DFT results

formula	system	theory	remark	²⁷Al Fermi contact coupling A_iso [MHz]	²⁷Al anisotropic hyperfine constant b (A∥ = a + 2b) [MHz]
sapphire (Al2O3)	Ru replacing Al (Ru_Al), charge +1, spin 1, about C1 symmetry, nucleus: Al with 6 O at 1.83 to 2.02 Å, 2.85 Å from the atom with the most spin	DD-PBE0 on HSE06 geometries	the isotropic part lacks core polarization	6.71	0.95
wurtzite AlN	Au replacing Al (Au_Al), charge -1, spin 1/2, about C3v symmetry, nucleus: Al with 4 N at 1.86 to 1.91 Å, 3.11 Å from the atom with the most spin, mean of 3 alike	DD-PBE0 on HSE06 geometries	the isotropic part lacks core polarization	-12.1	-0.39